When the (010) surface of PdNiGe2 (P21/m) (5.3 Å film) is calculated with HISS, the E_vac − EF is 4.5 eV.
When Sn substituting for Ga in Mn2RhGa (F-43m) (1 in 8) is calculated with PBEsol (remark: not the ground state), the unit-cell parameter a is 5.967 Å, the ⟨dNN⟩ (dopant site, 8-fold coordination) is 2.694 Å and the relative variation of the volume per atom is 0.576 %.
When LaOs₂Ga₂C (P4/mmm) is calculated with r2SCAN, the V/N is 16 Å³ per atom.
When Cd substituting for Al in Mo3Al2C (P4132) (1 in 8) is calculated with r2SCAN, the electronic density of states near the Fermi level (within about 0.4 eV) is 0.598 states/eV per atom.
When a neutral Ta-on-Ti antisite in TiTaSb (I4/mmm) (30-atom cell) is calculated with r2SCAN+SOC, the electronic density of states near the Fermi level (within about 0.4 eV) is 0.577 states/eV per atom.
We ran HSE06 on a neutral vacancy on the Y sublattice (V_Y) in YScGa₂N₄ (P2/m) (32-atom supercell) and found that its calculated max. energy gap near EF is 1.735 eV, its calculated E_LUMO − E_HOMO is 0.000 eV, its net spin magnetic moment per cell is 3 μB and its highest spin magnetic moment among all atomic sites is 0.436 μB.
When a neutral vacancy on the P sublattice (V_P) (site 4 of 4) in ordered InP₀.₅As₀.₂₅Sb₀.₂₅ (Pm) (32-atom supercell) is calculated with HSE06, the calculated E_LUMO − E_HOMO is 0.000 eV.
We ran TM on Mg3CdTe4 (Pm-3m) and found that its V/N is 26 Å³ per atom.